Simulation summary

CoPt2Cu (P4/mmm, tetragonal) / rSCAN / density of states within about 0.2 eV of the Fermi energy: 0.678 states/eV per atom / average Fermi velocity: 4.759 10⁵ m/s / electron spin polarization in an energy window around EF: -50.12 % / largest single-site spin moment (m_max): 2.170 Bohr magnetons
Ag7Cu (I4/mmm) / optB88-vdW (remark: doubtful) / density of states within about 0.2 eV of the Fermi energy: 0.234 states/eV per atom
SmZn5 (P6/mmm) / BEEF-vdW / density of states within about 0.2 eV of the Fermi energy: 1.506 states/eV per atom / electron spin polarization in an energy window around EF: 76.31 % / largest single-site spin moment (m_max): 5.482 Bohr magnetons
TiAlO3 (R-3, rhombohedral), (0001) in-plane biaxial strain of +1.5%, no out-of-plane cell relaxation / DFT-PBEsol / density of states within about 0.2 eV of the Fermi energy: 0.408 states/eV per atom / electron spin polarization in an energy window around EF: 98.93 % / largest single-site spin moment (m_max): 0.832 Bohr magnetons / E_strain: 6.714 meV/atom / half-trace of the in-plane stress tensor (compression negative): 7.748 GPa
Y3MnO (P4/mbm, tetragonal) / LAK / density of states within about 0.2 eV of the Fermi energy: 0.610 states/eV per atom / electron spin polarization in an energy window around EF: -19.86 % / largest single-site spin moment (m_max): 4.212 Bohr magnetons
Y2FeO4 (I4/mmm, tetragonal), pressurized to 4 GPa / DFT-PBEsol / density of states within about 0.2 eV of the Fermi energy: 0.271 states/eV per atom / electron spin polarization in an energy window around EF: -65.97 % / largest single-site spin moment (m_max): 2.239 Bohr magnetons
VZnGa (P6_3/mmc, hexagonal), pressurized to 1.5 GPa / PBEsol+D3(BJ)-ATM / density of states within about 0.2 eV of the Fermi energy: 0.607 states/eV per atom / electron spin polarization in an energy window around EF: 42.12 % / largest single-site spin moment (m_max): 0.913 Bohr magnetons / magnetocrystalline anisotropy energy (positive for an easy axis): -0.065 meV/atom / magnetocrystalline anisotropy energy density (positive for an easy axis): -0.792 MJ/m³ / orbital moment of the most magnetic element: -0.014 Bohr magnetons
Ta4MoIr3 (I4/mmm) / AM05 / density of states within about 0.2 eV of the Fermi energy: 0.918 states/eV per atom
Co5Al (P-62m, hexagonal) / DFT (LDA) / density of states within about 0.2 eV of the Fermi energy: 1.302 states/eV per atom / electron spin polarization in an energy window around EF: -59.07 % / largest single-site spin moment (m_max): 1.326 Bohr magnetons / magnetocrystalline anisotropy energy (positive for an easy axis): -0.001 meV/atom / magnetocrystalline anisotropy energy density (positive for an easy axis): -0.020 MJ/m³ / orbital moment of the most magnetic element: 0.070 Bohr magnetons
Ca2Fe2Cu (Immm, orthorhombic) / AM05 (remark: not the ground state) / density of states within about 0.2 eV of the Fermi energy: 1.287 states/eV per atom / electron spin polarization in an energy window around EF: -67.40 % / largest single-site spin moment (m_max): 2.303 Bohr magnetons
V5Pd2 (I4/mmm, tetragonal), keeping the Ta5Pd2 lattice / mBEEF / density of states within about 0.2 eV of the Fermi energy: 1.274 states/eV per atom
FeRhPt (I4mm, tetragonal), applied [001]–[100] shear of +3.6% / DFT (r2SCAN) (remark: not the ground state) / density of states within about 0.2 eV of the Fermi energy: 0.667 states/eV per atom / average Fermi velocity: 5.040 10⁵ m/s / electron spin polarization in an energy window around EF: -33.50 % / largest single-site spin moment (m_max): 3.409 Bohr magnetons
NiCu3Al3 (R3m) / HISS / density of states within about 0.2 eV of the Fermi energy: 0.254 states/eV per atom
GST124 (R-3m, rhombohedral), ε_biax = +4.5% in the (0001) plane / DFT-PBEsol / density of states within about 0.2 eV of the Fermi energy: 0.488 states/eV per atom / half-trace of the in-plane stress tensor (compression negative): 1.534 GPa
AuAg (P2_1/m, monoclinic) / DFT-PBEsol / density of states within about 0.2 eV of the Fermi energy: 0.260 states/eV per atom / average Fermi velocity: 11.57 10⁵ m/s / GH: 36.46 GPa / Young's modulus (Voigt–Reuss–Hill average): 100.9 GPa / ν (Hill average): 0.384 / aggregate compressional wave velocity VP: 3.583 km s⁻¹
BaPd5 (P6/mmm, hexagonal), keeping the BaAu5 lattice / DFT (r2SCAN) / density of states within about 0.2 eV of the Fermi energy: 1.066 states/eV per atom
CaCuOS (P4/nmm, tetragonal) / WC (remark: doubtful) / density of states within about 0.2 eV of the Fermi energy: 0.938 states/eV per atom
Li3Sn (Fm-3m, cubic) / hybrid DFT (HSE06) / density of states within about 0.2 eV of the Fermi energy: 0.267 states/eV per atom / average Fermi velocity: 9.876 10⁵ m/s
HfMoS2Te2 (P-6m2, hexagonal) / vdW-DF-cx / density of states within about 0.2 eV of the Fermi energy: 0.545 states/eV per atom
TiMnRh2 (P4/mmm) / LDA (VWN) (remark: not the ground state) / density of states within about 0.2 eV of the Fermi energy: 0.880 states/eV per atom / average Fermi velocity: 3.357 10⁵ m/s / electron spin polarization in an energy window around EF: 2.35 % / largest single-site spin moment (m_max): 3.225 Bohr magnetons
UMn2Ge2 (I4/mmm, tetragonal), ε_biax = +2.4% in the (001) plane / hybrid DFT (HSE06) / density of states within about 0.2 eV of the Fermi energy: 0.300 states/eV per atom / electron spin polarization in an energy window around EF: -13.96 % / largest single-site spin moment (m_max): 4.126 Bohr magnetons
Sc2STe2 (R-3m, rhombohedral), ε_biax = -0.8% in the (0001) plane / rev-vdW-DF2 / density of states within about 0.2 eV of the Fermi energy: 0.217 states/eV per atom / E_strain: 1.060 meV/atom / half-trace of the in-plane stress tensor (compression negative): -0.721 GPa
Ti6CoAg (I4/mmm, tetragonal) / OFR2 / density of states within about 0.2 eV of the Fermi energy: 1.089 states/eV per atom
CaSr3Pd (I4mm, tetragonal) / AM05 / density of states within about 0.2 eV of the Fermi energy: 0.744 states/eV per atom